First-principles data

initially bare InP(110), after adsorbing 16.3 H per nm², reaction 1/2 H2(g) → H(surface), 1.47 nm² cell by RPBE//r2SCAN+rVV10 (remark: r2SCAN+rVV10 missed its lab check on metals; a rebuilt layer, which a real surface needn't reach) → mean energy of reaction for building up this coverage from zero 0.08 eV, ΔE_r averaged over the coverage interval starting at 12.2 nm⁻² and ending at this coverage 0.12 eV
InGaZnO4 in the amorphous phase, O atom (bonded to 1 Ga and 3 Zn at 1.87 to 2.19 Å), no defects, quench #8 by LAK on r2SCAN geometries (remark: such values missed their lab check; a learned potential made the glass) → ¹⁷O quadrupole coupling constant (C_Q) 3.34 MHz
[Pb(C2H4NO2)(H2O)3]⁺ dissolved in water, roughly square pyramidal, singlet, ligand bound by 1 amine N and 1 carboxyl O; ligand, in any protonation state: glycinate by ωB97M-V/SMD//B3LYP-D4 with no outer waters → energy of the highest occupied molecular orbital -9.989 eV, lowest unoccupied molecular orbital (LUMO) energy (state may be diffuse) 0.616 eV, continuum solvation free energy ΔG_solv -417.4 kJ/mol, dipole moment in the center-of-mass frame 14.53 D
wurtzite GaN (space group P63mc), Si on Ga's site next to a vacancy of N, net spin 1 μB at charge +1 and 0 μB at charge 0 by HISS (remark: the pair isn't bound at some charges; such values missed their lab check) → E(q = +1, R_eq of q = 0) − E(q = +1, R_eq of q = +1) 1.10 eV, HR factor, q = +1, starting at the q = 0 geometry 47, energy of the effective phonon mode at charge +1, 1D configuration coordinate for the +1/0 transition 21 meV, E(q = 0, R_eq of q = +1) − E(q = 0, R_eq of q = 0) 0.86 eV, HR factor, q = 0, starting at the q = +1 geometry 32, energy of the effective phonon mode at charge 0, 1D configuration coordinate for the +1/0 transition 24 meV
gaseous AlMe2(OiPr), name: isopropoxodimethylaluminium (DMAI) by ωB97M-V//ωB97X-D3(BJ) (remark: the ion is at best metastable) → Al 3p component of the MO hosting the attached electron after geometry relaxation of the anion 45 %, Al 3s component of the MO hosting the attached electron after geometry relaxation of the anion 17 %, H 1s component of the MO hosting the attached electron after geometry relaxation of the anion 7 %, C 2p component of the MO hosting the attached electron after geometry relaxation of the anion 5 %, C 2s component of the MO hosting the attached electron after geometry relaxation of the anion 4 %, fraction of the excess-electron orbital not spanned by the occupied free-atom shells at the anion equilibrium geometry 18 %
the aqueous equilibrium [Sn(OH)4(H2O)2] + Cl⁻ + H⁺ ⇌ [SnCl(OH)3(H2O)2] + H2O by ωB97M-V/SMD//B3LYP-D4 with 12 explicit outer waters (remark: not checked against measurements, and ωB97M-V/SMD's mean absolute error on binding constants is 1.8 log units) → log K_eq at 25 °C 3.7, standard reaction Gibbs energy at 25 °C -21.3 kJ/mol
polar Pca2₁ phase of ZrO2 with 12.5 cat.% Y and 6.25 cat.% Mo, 0 GPa, Zr26Y4Mo2O64 quasirandom supercell, single configuration by LDA (remark: not checked against measurements) → unit-cell dimension a 5.240 angstrom, cell parameter b 5.044 angstrom, lattice constant c 5.056 angstrom
bare W(110), surface W atom (bonded to 10 W, and to O of the adsorbate; 0.1 Å above the adsorbate-free surface's top heavy atom; one of 2 alike) beside intact adsorbed MeCHO, coverage 0.88 per nm² by r2SCAN on r2SCAN+rVV10 geometries → atoms-in-molecules (AIM) charge on W in the ground state 0.23 e, Bader atomic charge q(W) in the core-hole final state, hole charge counted -0.33 e, highest minus lowest initial-state W 4f7/2 core-level shift (CLS) among like atoms 0.14 eV
the gas-phase oxidative addition Ru(cymene) + SiH2Cl2 → RuH(SiHCl2)(cymene), cymene: p-cymene by ωB97M-V//ωB97X-D3(BJ) (ωB97X-V for some structures) (remark: this method missed its lab check on transition metals' reaction enthalpies) → heat of reaction ΔH at 298 K -257.3 kJ/mol, ΔG_rxn (100 °C, 1 bar) -181.3 kJ/mol, ΔG_rxn (200 °C, 1 bar) -160.2 kJ/mol, ΔG_rxn (300 °C, 1 bar) -139.2 kJ/mol, ΔG_rxn (400 °C, 1 bar) -118.3 kJ/mol
3C-carborundum (space group F-43m), interstitial Ar atom by r2SCAN with HSE06 band edges (remark: the carriers may be the host's own; a lower state may be missing) → double donor level (+2/+1) above E_v 1.41 eV, double donor level (+2/+1) below E_c 0.81 eV, donor level (+1/0) above E_v 2.14 eV, donor level (+1/0) below E_c 0.09 eV
SiH3Br(ads) on TiSi2(021) (C49 structure, Si termination, a < c < b) by rev-vdW-DF2 (remark: some starts fell apart, so it may be short-lived) → minimum adsorbate–surface Si–Ti distance 3.08 angstrom, minimum adsorbate–surface H–Ti distance 1.92 angstrom, longest Si–H bond in the adsorbed species 1.54 angstrom, Si–Br bond distance in the adsorbate 2.25 angstrom
dissociative electron ionisation of an isolated CFBr3 molecule into CFBr2⁺, atomic bromine and 2 outgoing electrons by ωB97M-V//ωB97X-D3(BJ) → minimum energy thermochemically required for the reaction at 0 K 10.41 eV
threefold-coordinated Ge atom bonded to three Si atoms near the interface of strain-relaxed Si0.75Ge0.25(001) with SiO2, 0.5 Å into the Si0.75Ge0.25 from interface 2, total charge 0, reaction: Ge• + H2 → Ge-H + H by HISS (remark: one path at one site in one model; the released atom ends up bonded, not free; the reactants have a lower arrangement; the same calculation in HSE06 missed its lab check) → relative energy of the initial state (zero: separated neutral dangling bond and H2 gas molecule) 0.80 eV
Ru_i in amorphous Si2N2O, ε_F = E_g/2, referenced to the VBM by PBEsol on r2SCAN geometries (remark: not checked against measurements; a learned potential made the glass; no lower charge was tried; the guest binds to a flaw of the glass in some cells) → most stable charge state -1 e
hexagonal La2O3 (space group P-3m1), Zn on La's site, net spin 0 μB at charge -1 and 1 μB at charge -2 by HISS (remark: one charge is never the lowest (negative U); from an extrapolated curve; such values missed their lab check) → E(q = -2, R_eq of q = -1) − E(q = -2, R_eq of q = -2) 1.42 eV
the reaction CH4* → CH3* + H* on Si-terminated PtSi(011) (axes b < a < c) by rev-vdW-DF2 → C–H distance in the transition state, breaking bond 1.38 angstrom, transition-state imaginary-mode wavenumber with immobile slab atoms, sign dropped 1152 cm-1, net adsorbate charge at the transition state from Bader analysis -0.20 e, ZPE difference between transition state and initial state -0.12 eV
non-crystalline In–Ga–Zn oxide with [In]:[Ga]:[Zn] = 4:2:3, In atom (bonded to 5 O; 3.20 Å from the defect) at interstitial H (charge -1; as H on metal; nearest metals In at 1.9 Å, In at 1.9 Å, Ga at 2.8 Å, Ga at 2.9 Å and In at 3.2 Å) by r²SCAN (remark: not checked against measurements; a learned potential made the glass; usually not the lowest form at this charge; without the cell's charged background, about 0.2 eV higher per unit of positive charge; with the core hole its sign may differ) → In 1s XPS binding energy shift (initial-state approximation) referenced to the mean of all In sites in the defect-free film -0.21 eV, initial-state In 1s core-level binding energy shift relative to the same atom in the defect-free structure -0.12 eV
loss of H⁺ from [Pd(H2O)4]²⁺ to form [Pd(OH)(H2O)3]⁺ in aqueous solution by ωB97M-V/C-PCM//B3LYP-D4 with no outer waters and a literature proton hydration energy (remark: the same calculation in ωB97M-V/SMD missed its lab check) → acidity constant pK_a at 25 °C -7.2
first transition state in the aqueous cleavage of the Si-Si bond of SiH(OH)-SiH2 in the ring SiH(OH)(SiH2)3 (a cluster model of amorphous silicon) by HF, 3 further explicit waters, etchant at 1 mol/L, associative path; at this point: Si-F forms and H transfer by B3LYP-D4/C-PCM → Si-Si bond distance (bond to the leaving group) 2.423 angstrom, magnitude of the imaginary wavenumber 203 cm-1, silicon–fluorine separation along the forming bond 2.223 angstrom, ∠(incoming group···central atom–leaving group) 172 °
neutral H atom interacting with a neutral Cs atom in vacuum, lowest electronic state found, classical scattering, repulsive part of the potential, vs. center-of-mass energy by scalar-relativistic LDA (remark: not checked against measurements) → σ_m at 100 eV 1.39 Å², σ_m at 300 eV 0.617 Å², σ_m at 1000 eV 0.221 Å², σ_m at 3000 eV 0.0714 Å²
otherwise Cl-covered Si(001)-2×1, reaction Cl* + H* → HCl(g) (recombinative desorption) at the two atoms of one dimer (Si-Cl and Ge-H), 2.36 nm² cell by ωB97M-V//r2SCAN+rVV10 (remark: not checked against measurements) → reaction energy to the separated products 2.74 eV, ΔE_rxn (adsorbed products, before desorption) 2.09 eV, energy of desorption of the gaseous product 0.65 eV
polar Pca2₁ HfO2 containing Ca on 3.12% of cation sites together with compensating O-site vacancies on 1.56% of O sites, +3% biaxially strained (111) film, disorder represented by a single Hf31CaO63 SQS, concerted polarization flip, polar and spacer layers exchanging roles by HSE06 on r2SCAN+rVV10 geometries (remark: another path to the same state is lower) → calculated band-gap energy (at the transition state) 5.44 eV
B33 PdZr, r2SCAN-optimized geometry with lattice parameters a < c < b by r2SCAN + SOC + Boltzmann transport with a constant mean free path (remark: the same calculation in r2SCAN missed its lab check; the lattice has imaginary phonons at 295 K in one or more functionals) → Hall carrier concentration n_H at 295 K (from the magnitude of the mean R_H) 2.91 ×10²² cm⁻³, Hall mobility per nm of mean free path at 295 K 1.20 cm²/(V s)
amorphous gallium zinc oxide with an atomic Ga:Zn ratio of 2:1, O atom (bonded to 2 Ga and 1 Zn; 3.79 Å from the defect) at interstitial H (charge +1; as a hydroxyl; nearest metals Zn at 2.3 Å, Ga at 2.4 Å, Zn at 2.6 Å, Zn at 2.8 Å and Ga at 3.1 Å) by r²SCAN (remark: not checked against measurements; a learned potential made the glass; without the cell's charged background, about 0.2 eV higher per unit of positive charge; with the core hole its sign may differ) → O 1s XPS binding energy shift (initial-state approximation) referenced to the mean of all O sites in the defect-free film -0.20 eV, initial-state O 1s core-level binding energy shift relative to the same atom in the defect-free structure 0.29 eV